First-principles data

LiGd4CuO8 [Cmmm] / DFT-r2SCAN / electrons per atom (filled shells, Gd 5d): 1.2 / band centre from the valence band top (filled shells, Gd 5d): -2.58 eV / electrons per atom (filled shells, Gd 4f): 7.1 / band centre from the valence band top (filled shells, Gd 4f): -2.26 eV / electrons per atom (filled shells, Cu 3d): 9.0 / band centre from the valence band top (filled shells, Cu 3d): -3.63 eV
lanthanum copper fluoride (LaCuF6) [R-3m, rhombohedral] / DFT-r2SCAN / formation energy: -3.05 eV/atom
MgNaSbS3 [P2_1/m, monoclinic] / DFT-HSE06 / calculated least direct gap: 2.08 eV / calculated band gap with spin-orbit coupling: 1.84 eV / calculated least direct gap with spin-orbit coupling: 1.97 eV
neodymium cobalt germanide (NdCoGe) [P4/nmm, tetragonal] / DFT-r2SCAN (remark: metallic, and in good metals electrons carry most of the heat) / bulk over shear modulus: 1.70 / longitudinal sound speed: 4.24 km/s / transverse sound speed: 2.43 km/s / mean sound speed: 2.70 km/s / Debye temperature: 296 K / minimum lattice thermal conductivity: 0.68 W/(m K)